* monoclinic AlLu₃SrSiO₉ [P2₁/c]: DFT-r2SCAN mass density 6.75 g/cm³, formation energy with respect to competing phases 35 meV atom⁻¹, cohesive energy 6.79 eV per atom
* tetragonal thallium tin bromide (TlSn₂Br₅) [I4/mcm]: DFT-r2SCAN theoretical electronic band gap 2.6 eV